formula	symmetry	system	functional	remark	surface formation energy [J/m²]	observed
MgPd2Sb	Fm-3m	(110) surface, 9.1 Å film	HSE06	doubtful: it includes the strain energy of another functional's geometry	0.77	-
MgNbPt2	P4/mmm	(110) surface, 4.0 Å film	PBEsol	-	2.10	-
hcp Au(11-20) surface	P63/mmc	8.6 Å thick	HSE06	doubtful: it includes the strain energy of another functional's geometry	0.89	Au (Fm-3m): mean surface energy 1.41 J/m² (near melting point)
W2IrPt	P4/mmm	(110) surface, 9.6 Å film	HSE12s	doubtful: it includes the strain energy of another functional's geometry	3.52	-
PtAgCu2(100) surface	I4/mmm	4.0 Å thick	MACE-MPA-0 (machine-learned potential)	-	1.10	-
InGa2AlS6(001) surface	C2/c	6.2 Å thick	SCAN+rVV10	doubtful: it includes the strain energy of another functional's geometry	0.50	-
PtNi2Si4(11-20) surface	R-3m	3.7 Å thick	HSE06	doubtful: it includes the strain energy of another functional's geometry	1.54	-
PrCrO4(110) surface	I41/amd	7.7 Å thick	SOGGA	doubtful: it includes the strain energy of another functional's geometry	0.66	-
Rb2PdF6(111) surface	Fm-3m	4.9 Å thick	rev-vdW-DF2	doubtful: it includes the strain energy of another functional's geometry	0.18	-
Sn5Se5S(100) surface	C2/m	6.1 Å thick	r²SCAN	-	0.57	-
Ni3P(001) surface	Cmcm	13.1 Å thick	LDA	doubtful: it includes the strain energy of another functional's geometry	2.41	-
HoCd2(11-20) surface	P6/mmm	9.8 Å thick	PBEsol	doubtful: the run may have ended in a false, metastable or unconverged electronic or spin state	1.07	-
SrYGa4(100) surface	I-4m2	6.3 Å thick	PBEsol	-	1.09	-
LaCuS2	P3m1	(11-20) surface, 8.1 Å film	HSE06	-	0.49	-
ordered PbS0.75Se0.25(100) surface	Pmmn	8.4 Å thick	r²SCAN	-	0.29	-
TaNbMoP3(010) surface	Cm	9.8 Å thick	HSE06	doubtful: it includes the strain energy of another functional's geometry	2.70	-
L12 TiAl3(111) surface	-	9.1 Å thick	HSE06	doubtful: it includes the strain energy of another functional's geometry	1.01	-
YNiAu(001) surface	P21/c	3.4 Å thick	LDA	doubtful: it includes the strain energy of another functional's geometry	2.00	-
SrZrPI	R3m	(11-20) surface, 8.1 Å film	rMS-RPBEl	doubtful: it includes the strain energy of another functional's geometry	0.44	-
TiNb2Ru6Al3	Immm	(001) surface, 6.5 Å film	HSE12s	doubtful: it includes the strain energy of another functional's geometry	3.03	-
Sc3IrRh2Sn3(10-10) surface	P-62m	6.4 Å thick	r²SCAN	-	1.51	-
Zn3S2Se(10-10) surface	P31m	5.8 Å thick	Stillinger-Weber (force field)	-	1.06	-
LuLaO2(11-20) surface	R-3m	10.1 Å thick	HSE06	doubtful: it includes the strain energy of another functional's geometry	1.36	-
Mg2PtPd3	Cmmm	(100) surface, 6.0 Å film	optB88-vdW	doubtful: it includes the strain energy of another functional's geometry	1.60	-